Calculated properties

| crystal | theory | remark | E$_{th}$ (thermochemical, 0 K) [eV] |
|---|---|---|---|
| gas-phase ion-pair formation e⁻ + Sn(iPr)(NMe2)2 → Sn(iPr)(NMe2)⁻ + NMe2⁺ (rearranged) + e⁻ | PBE0-D3(BJ)//ωB97X-D3(BJ) | not checked against measurements | 6.38 |